Calculated properties

orthorhombic magnesium silicon nitride(100) in Pna2₁, No. 33 by r2SCAN meta-GGA → VBM depth below vacuum 4.9 eV
orthorhombic CdHg₂S₃(100) in Cmc2₁, No. 36 by r2SCAN+rVV10 → VBM depth below vacuum 5.5 eV